Calculations on the reactant complex of the gas-phase ligand exchange Sn(N(CH3)2)4 + SiH2Cl2 → Sn(N(CH3)2)3Cl + SiH2ClN(CH3)2 (singlet) with PW6B95-D3(BJ)//ωB97X-D3(BJ) (remark: not checked against measurements) yield an enthalpy at 298 K with respect to the infinitely separated reactants of -40.9 kJ mol⁻¹.
With RPBE//rev-vdW-DF2, we obtain for CH<sub>3</sub>CCH<sub>2</sub>(ads) → CH<sub>2</sub>CCH<sub>2</sub>(ads) + H(ads) on tetragonal MoSi<sub>2</sub>(110) (Mo/Si termination) (remark: not checked against measurements) a reaction energy at infinite separation of the adsorbed species of 0.08 eV.
With HSE06 hybrid DFT, we obtain for V<sub>Ga</sub> in beta-Ga<sub>2</sub>O<sub>3</sub> (charge +1, spin 1, on the Ga site with 4 O at a mean 1.84 Å, about C1 symmetry, nucleus: Ga with 6 O at 1.91 to 2.17 Å, 8.55 Å from the atom with the most spin) (remark: a lower, rearranged state exists; the state is in doubt) a ⁶⁹Ga quadrupole coupling constant of 25.2 MHz, a η<sub>Q</sub> of 0.41, an atomic spin population (Voronoi partitioning) of -0.001 electrons, a PAW-sphere s spin population of the atom of -0.001 electrons, a local p-channel spin population (PAW-sphere projection) of -0.001 electrons and a d-orbital spin population in the atom's PAW sphere of 0.001 electrons.
Calculations on an O atom (neighbours Ga at 1.81 Å (which has 4 O), In at 2.05 Å (6 O), In at 2.08 Å (6 O); 3.52 Å from the defect) at an O vacancy (charge +2; the missing O was bonded to 2 In and 1 Ga; nearest metals Ga at 1.9 Å, In at 2.5 Å, In at 2.8 Å, In at 3.2 Å and In at 3.6 Å) in amorphous In-Ga-O with In:Ga = 2:1 (1 eV broadening, energy scale calibrated to ZnO's measured peak) with r²SCAN with half a core hole (remark: not checked against measurements; a learned potential made the glass; includes a lasting rearrangement of the glass) yield an O K-edge σ<sub>abs</sub> at peak 1 of 2 of 0.89 Mb and a σ<sub>abs</sub> at O K-edge peak 2 of 2 of 1.02 Mb.
With RPBE//r²SCAN+rVV10, we obtain for the reaction Al(CH3)3(g) → Al(CH3)2* + CH3* (dissociative adsorption; Al(CH3)2 goes to the As atom and CH3 to the Ga atom) at two bonded surface atoms (bare Ga and bare As) on clean GaAs (111)A substrate with the (2×2) surface structure (1.66 nm² cell) (remark: r2SCAN+rVV10 missed its lab check on barriers) a forward reaction barrier from the adsorbed state of 0.15 eV, an energy of the transition state above the separated reactants of 0.40 eV, a reverse barrier of 0.54 eV and an overall reaction barrier, maximum energy rise from any state to a subsequent state of 0.40 eV.
With DD-PBE0 on HSE06 geometries, we obtain for a nearest-neighbor W<sub>Hf</sub>–H<sub>i</sub> pair in monoclinic HfO<sub>2</sub> (space group P2<sub>1</sub>/c, No. 14) (charge +1, spin 1, about C1 symmetry, nucleus: W with 7 O at 2.01 to 2.19 Å, part of the defect and with the most spin) (remark: transition-metal guests' couplings missed their lab check; much of the isotropic part may be the PAW potential's error; the PAW potential made test molecules' isotropic parts too large; the orbital term is left out, and may be large; the isotropic part lacks core polarization) an isotropic component of the ¹⁸³W hyperfine interaction of -198 MHz.
With binary-encounter-Bethe (BEB) theory on Hartree-Fock orbitals with an ωB97M-V threshold, we obtain for gaseous TeOBr (name: bromooxotellurium) (remark: this method missed its lab check) a total electron ionization (EI) cross-section maximum of 9.40 Å².
Calculations on RuF on Ru/Si-terminated RuSi(110) (CsCl type) with 4.1 F/nm² precoverage (0.97 nm² cell) with rev-vdW-DF2 (remark: this method missed its lab check on clean surfaces) yield a formation energy referenced to solid Ru and gas-phase HF and H<sub>2</sub> of 0.79 eV and a shift in adsorption energy vs. the clean surface (positive if weaker) of -0.09 eV.
Calculations on Os<sub>In</sub> in bixbyite In<sub>2</sub>O<sub>3</sub> (space group Ia-3, No. 206) (charge +3, spin 1, on the In site with 6 O at a mean 2.19 Å, about C2 symmetry, nucleus: Os with 6 O at 1.85 to 2.08 Å, part of the defect and with the most spin) with r²SCAN on HSE06 geometries yield an atomic spin population (Voronoi partitioning) of 1.230 electrons.
With HSE06 hybrid DFT, we obtain for a nearest-neighbor B<sub>C</sub>–Ge<sub>C</sub> pair in cubic diamond (C) (in its lowest form at each charge) (remark: the pair may not be bound) an E<sub>f</sub>(strained) − E<sub>f</sub>(unstrained) for q = -1 at E<sub>F</sub> = E<sub>VBM</sub>, hydrostatic ΔV/V<sub>0</sub> = -1.5% of 556 meV, an E<sub>f</sub>(strained) − E<sub>f</sub>(unstrained) for q = -1 at E<sub>F</sub> = E<sub>VBM</sub>, hydrostatic ΔV/V<sub>0</sub> = +1.5% of -545 meV, a ΔE<sub>f</sub> at -2% biaxial strain in the (001) plane, lowest-energy defect orientation, q = -1, E<sub>F</sub> = E<sub>VBM</sub> of 1170 meV, a ΔE<sub>f</sub> at +2% biaxial strain in the (001) plane, lowest-energy defect orientation, q = -1, E<sub>F</sub> = E<sub>VBM</sub> of -1521 meV, a formation enthalpy change of the defect in charge state -1 with uniaxial loading along [110] to -1% strain, preferred orientation, Fermi energy at the valence-band edge of 268 meV and a formation enthalpy change of the defect in charge state -1 with uniaxial loading along [110] to +1% strain, preferred orientation, Fermi energy at the valence-band edge of -381 meV.
With binary-encounter-Bethe (BEB) theory on G0W0 levels//ωB97X-D3(BJ), we obtain for gaseous c-C5HF7 (name: 1,3,3,4,4,5,5-heptafluorocyclopentene) (remark: this method missed its lab check) a total electron ionization (EI) cross-section maximum of 15.8 Å².
With HSE06 hybrid DFT, we obtain for interstitial Ni in rhombohedral LaAlO3 (space group R-3c) (remark: a lower state may be missing; less sure for a partly filled d or f shell; r2SCAN misplaces the host's 4f levels; the host's gap may be too narrow; this method missed its lab check) a transition level ε(+/2+) measured from the VBM of 2.43 eV, a transition level ε(+/2+) measured down from the CBM of 3.05 eV, a transition level ε(0/+) measured from the VBM of 4.90 eV and a donor ionization energy (0/+) of 0.58 eV.
With r²SCAN-D4/SMD//B3LYP-D4, we obtain for the aqueous cleavage of the Zr-O bond of ZrF3-OZr(OH)3 (a cluster model of ZrO2) by OH⁻ (3 further explicit waters, etchant at 1 mol/L, hydrolysis) (remark: this method missed its lab check; the change with temperature is unreliable; the metal has fewer neighbors than in many solids, so may react far more easily than its film; the metal may hold too few waters; ωB97M-V's barriers on metals are below measured ones; forms with a further bridge, which can be much lower, were left out) a log10 of the Eyring rate constant per bond (s⁻¹) at 80 °C and 1 M etchant of 4.2.
Calculations on Ru on Ti's site in Pb2ZrTiO6 (space group R3m) with DD-RSH-CAM (remark: less sure for a partly filled d or f shell; a charge may not be stable) yield a transition level ε(2+/3+) measured from the VBM of 0.17 eV and a transition level ε(+/2+) measured from the VBM of 0.26 eV.
Calculations on the product complex of WCl<sub>6</sub> + (CH<sub>3</sub>)<sub>3</sub>CNH<sub>2</sub> → W((CH<sub>3</sub>)<sub>3</sub>CNH)Cl<sub>5</sub> + HCl (gas-phase protolysis) (singlet) with PW6B95-D3(BJ)//ωB97X-D3(BJ) (remark: not checked against measurements) yield an enthalpy at 298 K with respect to the infinitely separated reactants of 30.6 kJ mol⁻¹.
With optB88-vdW//rev-vdW-DF2, we obtain for the dissociation step H<sub>2</sub>(a) → 2 H(a) on Ir(211) bearing an adlayer of 2.2 EtCp per square nanometre (1.82 nm² cell) (remark: the same calculation in rev-vdW-DF2 missed its lab check on clean surfaces' barriers; the saddle is mainly another motion than the bond's breaking; the clean surface's cell may differ in width; the clean surface's value is doubtful) a change in transition-state energy from the clean surface, with both energies relative to the gas of -0.04 eV.
With r²SCAN+rVV10, we obtain for the ligand transfer F* + Zn(C2H5)2 → C2H5* + ZnF(C2H5), which hands C2H5 to the added Zr atom (originally bonded to 6 F) on β-ZrF<sub>4</sub>(100) decorated with a single ZrF<sub>4</sub> unit (1.54 nm² cell) a q<sub>Bader</sub>(F, reacting atom) at the TS of -0.73 e, a q<sub>Bader</sub>(Zr, reacting atom) at the TS of 2.73 e, a q<sub>Bader</sub>(Zn, reacting atom) at the TS of 1.06 e and a q<sub>Bader</sub>(C, reacting atom) at the TS of -0.48 e.
Calculations on the reaction MoCp(CO)2(NO)* + O* → Mo(CO)2(NO)* + cyclo[CH(O)CHCHCHCH]* on Mo(110) precovered with 4.6 O per nm² (1.75 nm² cell) with RPBE//rev-vdW-DF2 (remark: the clean surface's value is doubtful; only an estimate, as no saddle converged; the clean surface's cell may differ in width; further bonds break past the saddle) yield a change in transition-state energy from the clean surface, with both energies relative to the gas of 0.34 eV.
Calculations on the dissociation of adsorbed CH<sub>3</sub>CH<sub>2</sub>I into C<sub>2</sub>H<sub>5</sub>* and I* on Ru(0001) bearing 1.3 hexafluoroacetylacetonate per nm² (1.59 nm² cell, hfac: hexafluoroacetylacetonate) with r²SCAN+rVV10//rev-vdW-DF2 (remark: the same calculation in rev-vdW-DF2 missed its lab check on clean surfaces' barriers; any barrier to entering the layer is left out; further bonds break past the saddle) yield an apparent activation energy relative to the gas-phase reactant of -1.60 eV.
With HSE06 on r²SCAN geometries, we obtain for an O atom (bonded to 3 Ga and 1 Zn at 1.92 to 2.22 Å) in amorphous Ga-Zn-O with Ga:Zn = 1:1 (defect-free, quenched sample 5) (remark: such values missed their lab check; a learned potential made the glass) a ¹⁷O QCC (C_Q) of 3.81 MHz.
Calculations on an O atom (neighbours Ga at 1.86 Å (which has 4 O), In at 2.16 Å (5 O), In at 2.46 Å (6 O); 2.06 Å from the defect) at an O vacancy (charge +2; the missing O was bonded to 2 In and 1 Ga; nearest metals Ga at 2.1 Å, In at 2.4 Å, In at 2.4 Å, In at 3.5 Å and Ga at 3.7 Å) in amorphous In-Ga-Zn-O (In:Ga:Zn = 3:2:1) (1 eV broadening, energy scale calibrated to ZnO's measured peak) with r²SCAN with half a core hole (remark: not checked against measurements; a learned potential made the glass) yield a peak photoabsorption cross section in the single-peaked O K-edge spectrum of 1.19 Mb.
Calculations on an isolated Ni adatom on strained Cu(111) (in-plane ε<sub>xx</sub> = ε<sub>yy</sub> = −1.5%) with DFT (PBEsol) (remark: not checked against measurements; functionals disagree on its spin) yield a minimum activation energy for surface diffusion by hopping of 0.043 eV.
With HSE06 hybrid DFT, we obtain for a nearest-neighbor C<sub>N</sub>–S<sub>N</sub> pair in wurtzite AlN (space group P6<sub>3</sub>mc, No. 186) (charge +1, spin 1/2, about Cs symmetry, nucleus: S with 4 Al at 2.21 to 2.30 Å, part of the defect, 2.96 Å from the atom with the most spin) (remark: the isotropic part lacks core polarization) an isotropic component of the sulfur-33 hyperfine interaction of 30.9 MHz and an anisotropic ³³S hyperfine parameter b (A∥ = a + 2b) of 7.87 MHz.
With HSE06 on r²SCAN geometries, we obtain for Si-site Ta impurity at the 90-degree Shockley partial dislocation in Si (space group Fd-3m, No. 227) (Burgers vector 1/6⟨112⟩, line along ⟨110⟩, glide plane (111), core structure: glide set, with the single-period reconstruction, one defect per 15.4 Å of line) (remark: the same calculation in r2SCAN missed its lab check; the clean core has a lower form, which was corrected for) a segregation energy to the dislocation for charge state 0, sign chosen so that positive means attraction of 1.78 eV, a segregation energy to the dislocation for charge state +1, sign chosen so that positive means attraction of 1.74 eV and a segregation energy to the dislocation for charge state -1, sign chosen so that positive means attraction of 1.92 eV.
With HSE06 on r²SCAN geometries, we obtain for an O atom (bonded to 3 In; 2.33 Å from the defect) at an O vacancy with one H 2.8 Å away (charge -1; as H on metal; the missing O was bonded to 3 In; the metals nearest to the vacant site are In at 1.5 Å, In at 1.9 Å, In at 2.3 Å, In at 2.8 Å and In at 3.4 Å) in amorphous In-Zn-O with In:Zn = 5:1 (remark: such values missed their lab check; a learned potential made the glass; metals trap two of the electrons, and in HSE06 such forms are almost never as stable as charge +1) a ¹⁷O QCC (C_Q) of 5.66 MHz.
With r²SCAN molecular dynamics, we obtain for one impact of a neutral 50 eV Ar atom on α-cristobalite SiO2(101) with 4.9 F per nm² (incident along the normal, aimed at a point 0.1 Å from the highest Si atom, on a line that passes 0.72 Å from F 1.3 Å above the top and 0.10 Å from Si 0.1 Å below the top, slab at 0 K, depths below the host's highest atom, negative above it) (remark: one trajectory, not a mean) a projectile depth position (t = 26.2 fs) of -1.34 Å, a projectile depth position (t = 37.8 fs) of -0.93 Å, a projectile depth position (t = 65.9 fs) of -1.18 Å, a projectile depth position (t = 94.2 fs) of -1.63 Å, a projectile depth position (t = 140.2 fs) of -2.73 Å and a projectile depth position (t = 168.9 fs) of -3.46 Å.
Calculations on a free-standing 1.19 nm thick (0001) film of Co (space group P63/mmc) (6 atomic layers, with 9.6 F atoms/nm² adsorbed in an ordered layer on the top face, 300 K, current along [1-100]) with DFT (PBEsol) (remark: not checked against measurements; for the clean film: a lower magnetic state may have been missed) yield a ballistic conductance normalised by that of the bare film for the same transport direction of 0.869.
With r2SCAN meta-GGA, we obtain for Sc<sub>Be</sub> in wurtzite BeO (space group P6<sub>3</sub>mc, No. 186) a minimum Sc–O interatomic distance in charge state +1 of 1.92 Å, an off-center displacement of Sc (charge state +1) of 0.12 Å, a minimum Sc–O interatomic distance in charge state 0 of 1.95 Å, an off-center displacement of Sc (charge state 0) of 0.22 Å, a minimum Sc–O interatomic distance in charge state -1 of 2.02 Å and an off-center displacement of Sc (charge state -1) of 0.33 Å.
With PBEsol on rescaled r²SCAN geometries, we obtain for interstitial P in TiSi2 (space group Cmcm) (most stable site, P taken from P2 gas) (remark: not checked against measurements; the lowest interstitial has a host atom off its site, which may take a high barrier to reach; in the undisturbed crystal it would dissolve less, bind to vacancies more strongly and perhaps move faster) a solution energy E<sub>sol</sub> excluding zero-point energy of 3.20 eV and an energy of solution corrected for zero-point vibrations using r2SCAN frequencies of 3.23 eV.
With r2SCAN meta-GGA, we obtain for Ga vacancy near the interface of coherently strained Al<sub>0.25</sub>Ga<sub>0.75</sub>N on GaN(0001) (1.0 Å into the Al0.25Ga0.75N from interface 2, the N face, (000-1), of GaN against Al0.25Ga0.75N, at a site bonded to 4 N) (remark: one site in one model; shallow levels aren't counted; the defect moves or rebonds away from this site) a stable charge state q at E<sub>F</sub> = E<sub>V</sub> (GaN) of 3 e and a charge state with the lowest formation energy for E<sub>F</sub> at the CBM of GaN of -3 e.
Calculations on the elementary step RhF<sub>6</sub>* → RhF<sub>5</sub>* + F* on CO-covered Rh(111) with 7.9 preadsorbed CO per nm² (1.01 nm² cell) with rev-vdW-DF2 yield a length of the breaking Rh-F bond in the transition state of 2.78 Å, an absolute value of the transition-state imaginary frequency, frozen slab of 74 cm^-1, a net adsorbate charge at the transition state from Bader analysis of -1.44 e and a zero-point energy correction to the forward activation energy of -0.03 eV.
Calculations on gaseous SiMeCl (name: chloro(methyl)silicon) with G0W0@ωB97X-D3(BJ)//ωB97X-D3(BJ) yield an ionisation energy of occupied level 1, counted from the highest, degenerate levels grouped of 9.1 eV, an ionisation energy of occupied level 2, counted from the highest, degenerate levels grouped of 11.9 eV, an ionisation energy of occupied level 3, counted from the highest, degenerate levels grouped of 12.2 eV, an ionisation energy of occupied level 4, counted from the highest, degenerate levels grouped of 12.9 eV, an ionisation energy of occupied level 5, counted from the highest, degenerate levels grouped of 14.7 eV and an ionisation energy of occupied level 6, counted from the highest, degenerate levels grouped of 16.3 eV.